crystal & case & functional & remark & result \\
\hline
reaction Ru(cymene)(chd)* + O* → Ru(cyclo[CH2CHCHCHCHCH])(cymene)* + OH* on Ru(0001) & chd: 1,3-cyclohexadiene, cymene: p-cymene & r2SCAN+rVV10//rev-vdW-DF2 & this method puts whole depositions too far uphill & reaction energy at infinite separation of the adsorbed species -2.04 eV \\
bare Mo(110) & reaction SiMe3(OMe) → C4H11OSi* + H* (by C-H scission; SiMe3(OMe) = methoxytrimethylsilane), 1.12 nm² cell & RPBE//r2SCAN+rVV10 & not checked against measurements & reaction energy before product desorption, relative to the separated reactants -0.40 eV \\